r²SCAN+rVV10 predicts that Ag5NOPSb [P1] has a mean atomic volume of 17 A^3/atom. DFT-r2SCAN predicts that CMnMo [P4/mmm] has a highest magnetic moment on any atom of 3.05 μB, a magnetisation μ_0M of 0.00 T, an absolute value of the spin polarization at E_F of 0.00 % and an energy gain of the FM state over the most stable alternative spin configuration of -47 meV per magnetic atom.